Simulation summary

B3PW91 predicts that Bi$_2$Si$_2$O$_7$ in C2/m has a theoretical smallest valence-to-conduction band gap at the same k-point of 3.940 eV.
HSE06 gives the hafnium zirconium boride HfZr$_2$B$_6$ in P6/mmm (remark: without LO-TO splitting) a highest optical phonon frequency at Γ of 814 cm⁻¹.
r2SCAN gives TaSbO$_5$ in P4/n a theoretical electronic band gap of 2.88 eV.
GFN1-xTB (tight binding) predicts that SnSi$_6$C$_7$ in R3m has an effective mass of electrons of 0.75 m0.
PBEsol predicts that the hafnium niobium sulfide HfNb$_3$S$_6$ in R$\bar{3}$ has a C$_{13}$ of 46.00 GPa, a C$_{33}$ of 151.1 GPa, a C$_{44}$ of 58.07 GPa, a polycrystalline Poisson's ratio ν (Hill average) of 0.222, a longitudinal wave velocity of the polycrystalline aggregate of 4.911 km/s and a transverse wave speed c$_T$ in a polycrystalline solid of 2.937 km/s.
PBEsol gives BaCaSnO4 in Cmcm a cell volume per atom of 15.0 Å³/atom.
PBEsol predicts that intermetallic LiMoOsAl in F$\bar{4}$3m ((001) plane strained biaxially by +1.2%) has a cell volume per atom of 13.7 Å³/atom.
HSE06 gives MgPb$_4$SSe$_4$ in R3m a heat of formation of -0.60 eV per atom.
optB88-vdW gives fluorite-type PtSn2 in Fm-3m (+1.2% biaxial strain in the (110) plane) a lowest zone-center optical phonon frequency (negative if imaginary) of 103.8 cm⁻¹.
Stillinger-Weber (force field) gives CdZn$_4$S$_4$Se in R3m a cell volume per atom of 21.2 Å³/atom.
MS2 gives intermetallic PtCd$_5$ in P$\bar{6}$2m (with the lattice vectors of PtAg$_5$) a DOS within ~0.2 eV of E$_F$ of 0.262 states/eV per atom.
HSE06 predicts that Zr$_2$CN in P3m1 has a theoretical electronic band gap of 0.00 eV.
optB88-vdW predicts that Sn$_5$C$_2$Si$_3$ in R3m (remark: doubtful: it includes the strain energy of another functional's geometry) has a heat of formation of 0.77 eV per atom.
r2SCAN gives Zn$_2$GeSeS$_3$ in Cm a theoretical electronic band gap of 2.67 eV.
MACE-MPA-0 (machine-learned potential) predicts that HfZrGe$_2$As$_2$ in P4mm has a compression modulus of 113 GPa.
PBEsol predicts that MgZn2WN4 in I-42m has a compression modulus of 149 GPa.
r2SCAN gives Mo$_6$B$_2$Ge in P312 a volumetric mass density of 8.219 g/cm3, an average nearest-neighbour interatomic distance of 2.269 angstrom, a lattice parameter a of 5.598 angstrom, a cell length c of 4.988 angstrom, an average distance between Ge and its 6 nearest neighbours of 2.435 angstrom and an average distance between B and its 6 nearest neighbours of 2.254 angstrom.
r2SCAN gives AgTlSiSe$_4$ in I$\bar{4}$ an effective mass of electrons of 0.17 m0.
r2SCAN gives MgPb$_2$S$_2$Se in I4/mmm (under an applied pressure of 8 GPa) a cell volume per atom of 22.2 Å³/atom.
rev-vdW-DF2 predicts that SrCaCdS3 in C2/c has an effective mass of electrons of 0.26 m0.
r2SCAN+D3(BJ) gives the rubidium lithium tin chloride RbLiSnCl$_6$ in P312 (under an applied pressure of 4 GPa) (remark: without LO-TO splitting) a highest optical phonon frequency at Γ of 355 cm⁻¹.
r2SCAN predicts that Si$_3$GeSn$_2$ in I$\bar{4}$m2 ((001) plane strained biaxially by +3%) has a lowest zone-center optical phonon frequency (negative if imaginary) of 71.62 cm⁻¹, an average lattice thermal conductivity at 300 K of 47.38 W/m-K, a basal-plane (⊥ c) lattice thermal conductivity at T = 300 K of 53.34 W/m-K and an average κ$_L$ at 300 K (isotopically pure) of 63.13 W/m-K.
AM05 gives NaAlPH in P63mc (at 5 GPa) an orientationally averaged electronic relative permittivity ε$_r$,∞ of 6.091, a mean long-wavelength refractive index of 2.468 and a double refraction (n$_e$ − n$_o$) of -0.387.
EAM (force field) gives TiNi5 in Cmmm a lowest zone-center optical phonon frequency (negative if imaginary) of 165.2 cm⁻¹.
WC gives the mercury lead fluoride HgPbF$_6$ in R$\bar{3}$ a theoretical smallest valence-to-conduction band gap at the same k-point of 1.268 eV.
HSE06 predicts that Mg3ZnTe4 in Cm has a heat of formation of -0.92 eV per atom.
PBEsol gives ScIn2AlN4 in R-3m (+3.6% biaxial strain in the (0001) plane) a lattice parameter a of 3.277 angstrom, a cell length c of 30.33 angstrom, a volumetric mass density of 6.317 g/cm3, an average nearest-neighbour interatomic distance of 2.245 angstrom, a minimum first-shell coordination distance d$_{min}$ of Sc of 2.252 angstrom and a longest Sc–neighbour distance in the first coordination sphere of 2.252 angstrom.
HSE06 gives the gold aluminum selenide AuAlSe$_2$ in R$\bar{3}$m a heat of formation of -0.65 eV per atom.
PBEsol predicts that intermetallic InNi$_2$Sn in P4/mmm has a DOS within ~0.2 eV of E$_F$ of 0.328 states/eV per atom, a mean Fermi velocity ⟨v$_F$⟩ of 7.278 10⁵ m/s, a G$_H$ of 33.92 GPa, a VRH Young's modulus of 93.68 GPa, a C$_{11}$ of 183.3 GPa and a C$_{12}$ of 97.22 GPa.
MACE-MPA-0 (machine-learned potential) predicts that the indium chromium oxide InCrO$_2$ in R$\bar{3}$m has a compression modulus of 126 GPa.
PBEsol predicts that intermetallic Mo$_2$Ru in I4/mmm has a cell volume per atom of 14.9 Å³/atom.
r2SCAN+SOC predicts that the lead tin selenide PbSnSe$_2$ in P4/mmm ((001) plane strained biaxially by -0.8%) has a cell volume per atom of 27.8 Å³/atom.